With optB88-vdW//r²SCAN+rVV10, we obtain for the reaction MoO2Cl2 → MoO2Cl* + Cl* at a full inhibitor layer of (dimethylamino)trimethylsilane (bound by SiMe3(NMe2) + H* → SiC3H9* + C2H7N; 3.1 per nm²) on hydroxylated (-111) surface of monoclinic HfO2 with terminal and bridging OH coverages of 2.3 and 2.3 nm⁻², respectively (lateral cell area: 1.31 nm²) (remark: not checked against measurements; in the adsorbed product the ligand only bridges to the surface) an energy change of reaction from isolated reactants to adsorbed products of -0.40 eV.
Calculations on the reaction CoCp(CO)2 → Co(C5H5)(CO)* + CO (CoCp(CO)2 = dicarbonyl(cyclopentadienyl)cobalt) on TiN(111) ending in a complete oxygen layer at the would-be nitrogen sites, with every third O atom bonded to H (lateral cell area: 0.93 nm²) with rev-vdW-DF2//r²SCAN+rVV10 (remark: not checked against measurements; a structure isn't fully relaxed) yield an energy change of reaction from isolated reactants to adsorbed products of 0.97 eV and an E_des of the gaseous product of 0.23 eV.
With ωB97M-V//r²SCAN+rVV10, we obtain for the reaction O-H* + Cu(hfac)2 → O-Cu(hfac)* + Hhfac (Cu(hfac)2 = bis(hexafluoroacetylacetonato)copper) at a full inhibitor layer of (dimethylamino)trimethylsilane (bound by SiMe3(NMe2) + H* → SiC3H9* + C2H7N; 2.8 per nm²), less one molecule per cell, on non-crystalline SiO2 with 4.1 surface OH groups per square nanometer (lateral cell area: 1.45 nm²) (remark: not checked against measurements; one patch of a glass that a learned potential made; the slab has a lower form) an energy change of reaction from isolated reactants to adsorbed products of 0.02 eV and a reaction energy including product desorption, relative to the separated reactants of 0.75 eV.